DFT results

Calculations on W5TiNi2 in P-4m2 with r2SCAN meta-GGA yield a density of 15.43 g/cm³, a mean distance to the nearest neighbour of 2.498 Å, a lattice constant a of 4.906 Å, a lattice constant c of 4.850 Å and a mean distance from the Ti site to its 14 nearest neighbours of 2.841 Å. Calculations on ordered NbW<sub>0.5</sub>Mo<sub>0.5</sub>Co<sub>4</sub> in P3m1, no. 156 with DFT (PBEsol) yield a calculated band gap of 0.0 eV. Calculations on RuIn2 in Fddd with MACE-MPA-0 (machine-learned potential) yield an energy of formation of 0.1 eV per atom. With HSE06 hybrid DFT, we obtain for W3Ag2Ni in P4/mmm (on the lattice of W3Ir2Ni) a calculated band gap of 0.0 eV. Calculations on B<sub>5</sub>NAs<sub>2</sub>Sb<sub>2</sub> in R3m, no. 160 with MACE-MPA-0 (machine-learned potential) yield a lowest optical phonon at the zone centre (negative if imaginary) of -315.5 cm⁻¹. Calculations on GaAl4P4As in R3m (+3.6% shear strain between [0001] and [11-20]) with DFT-LDA yield a calculated smallest direct gap of 1.690 eV. With r2SCAN meta-GGA, we obtain for Sr4AgCu3 in Pmm2 a lattice constant a of 4.454 Å, a lattice constant b of 4.506 Å, a lattice constant c of 11.62 Å, a density of 4.620 g/cm³, a mean distance to the nearest neighbour of 2.895 Å and a shortest distance from Cu to its first shell of neighbours of 2.533 Å. With PET-MAD-S 1.6 (machine-learned potential), we obtain for indium thallium aluminum antimonide (In<sub>3</sub>TlAl<sub>2</sub>Sb<sub>6</sub>) in Pmm2, no. 25 a bulk modulus of 44 GPa. Calculations on YBrClI in P-1, no. 2 with HSE06+D3(BJ) yield a calculated smallest direct gap of 3.590 eV. Calculations on PdPtBi2O8 in P2/m with optPBE-vdW (remark: doubtful: it includes the strain energy of another functional's geometry) yield an energy of formation of -0.8 eV per atom. Calculations on intermetallic Ag<sub>3</sub>Sn<sub>2</sub> in C2/m, no. 12 with DFT (PBEsol) (remark: without LO-TO splitting) yield a top optical phonon of 196 cm⁻¹. Calculations on CsCl-type NpAs with PBEsol+SOC yield a density of states within about 0.2 eV of the Fermi level of 2.215 states/eV per atom, a largest spin moment on one atom of 3.420 μB and a largest orbital moment on one atom, in size of 2.556 μB. When NpAs (Fm-3m) is measured, the ordered moment is 2.5 μB (for Np, 4.2 K).